The neutral palladium vacancy (VPd) (site 1 of 4) in Pd₉Al₂Bi (P4/mmm) (48-atom cell) was studied in DFT-PBEsol, where its electronic density of states near the Fermi level (within about 0.4 eV) equals 0.578 states/eV per atom.
Within WC+SOC, Sc₄ZrPd₅ (P4/mmm) is found to have an electronic density of states near the Fermi level (within about 0.4 eV) of 0.801 states/eV per atom.
TaGe (F4̄3m) was studied in hybrid DFT (HSE06), where its electronic density of states near the Fermi level (within about 0.4 eV) equals 0.542 states/eV per atom.
Antimony-site germanium (GeSb) (site 2 of 4) in In₈PAs₃Sb₄ (Cm) (1 in 12) was studied in rev-vdW-DF2 (remark: doubtful: it includes the strain energy of another functional's geometry), where its substitution energy equals 0.57 eV.
a Hf₃Rh₂PdGaAl₂(010) slab (Amm2) (18.6 Å film) was studied in hybrid DFT (HSE06), where its vacuum work function equals 4.20 eV.
a Hf₂Te(100) slab (C2/m) (15.1 Å film) was studied in DFT-PBEsol, where its calculated band gap equals 0.00 eV.
Within BLYP, V₃Ag₂ (I4/mmm) is found to have an electronic density of states near the Fermi level (within about 0.2 eV) of 0.794 states/eV per atom.
MgRh₂In (Fm3̄m) was studied in MGGAC, where its electronic density of states near the Fermi level (within about 0.4 eV) equals 0.318 states/eV per atom.
Within DFT (r2SCAN), L21 TiFe₂Sn is found to have a median photon energy hν for optical transitions of 2.215 eV.
Within DFT (r2SCAN), a neutral Cr vacancy in Cr4SnSe8 (F-43m) (26-atom cell) is found to have an electronic density of states near the Fermi level (within about 0.4 eV) of 0.240 states/eV per atom, a spin polarization around the Fermi energy of 71.76 %, a total magnetization of the cell of 17.94 μB and a maximum local spin moment of 3.050 μB.
Chlorine-site bromine (BrCl) (site 3 of 3) in AtCl₃ (Cmc2₁) (1 in 24) was studied in rev-vdW-DF2, where its calculated widest gap in the density of states around EF equals 1.156 eV and its calculated HOMO-LUMO gap equals 1.156 eV.
Within DFT-PBEsol, silicon-site tin (SnSi) (site 2 of 5) in Ge₉Si₅ (Cm) (1 in 15) is found to have a calculated widest gap in the density of states around EF of 0.391 eV and a calculated HOMO-LUMO gap of 0.391 eV.
Selenium-site bromine (BrSe) in SbSeCl (P6₃mc) (1 in 18) was studied in BEEF-vdW (remark: doubtful), where its substitution energy equals 0.04 eV.
Within optPBE-vdW, In substituting for Ge (site 7 of 10) in Ge5SiC (Imm2) (10% In) (remark: doubtful) is found to have an electronic density of states near the Fermi level (within about 0.4 eV) of 0.176 states/eV per atom.
Tantalum-site gold (AuTa) in alpha-tantalum hemicarbide (1 in 18) was studied in mBEEF (remark: doubtful: it includes the strain energy of another functional's geometry), where its substitution energy equals 3.14 eV.
Within r2SCAN+rVV10, the (100) surface of CaRuSn (P4/nmm) (11.3 Å film) is found to have a vacuum work function of 3.67 eV.
a MgSbSe₂Br(010) slab (C2/m) (7.9 Å film) was studied in DFT (r2SCAN), where its calculated lowest direct band-gap energy E_dir equals 2.044 eV.
The neutral oxygen vacancy (VO) (site 12 of 12) in MoO₃ (molybdenum trioxide) (P1) (32-atom cell) was studied in hybrid DFT (HSE06), where its calculated widest gap in the density of states around EF equals 1.965 eV, its calculated HOMO-LUMO gap equals 0.000 eV, its total magnetization of the cell equals 0.000 μB and its maximum local spin moment equals 0.000 μB. Experimentally, undoped MoO3 (α) has a band gap of 3.0 eV (approximate, reported values vary from 2.7 to 3.2 eV).
Within AM05, a BaPt₂Zn₂(100) slab (I4/mmm) (10.8 Å film) is found to have a calculated band gap of 0.00 eV.
A neutral Mo vacancy in Mo3S3Br (R-3) (28-atom cell, from the pure elements) was studied in SOGGA11 (remark: doubtful: it includes the strain energy of another functional's geometry), where its ΔEf equals 2.34 eV.
MgY₂Zn₂Cd₂ (C2/m) was studied in PET-MAD-S 1.6 (machine-learned potential), where its volume per atom equals 22.1 Å³/atom.
Neutral palladium on the platinum site (PdPt) (site 1 of 2) in Pt₄Pd₅In₄ (P1̄) (26-atom cell, from the pure elements) was studied in r2SCAN-L (remark: doubtful: it includes the strain energy of another functional's geometry), where its ΔEf equals -0.16 eV.
Within hybrid DFT (HSE06), neutral zinc on the magnesium site (ZnMg) (site 1 of 2) in Mg₂Cd₃Zn₃O₈ (Pm) (32-atom cell) is found to have a mean outward relaxation of the nearest neighbours around the defect of 0.011 angstrom and a max. displacement of host atoms of 0.016 angstrom.
Within DFT-PBEsol, K₃Ag₃Sb₂ (R3̄m) is found to have a bulk modulus B of 22 GPa.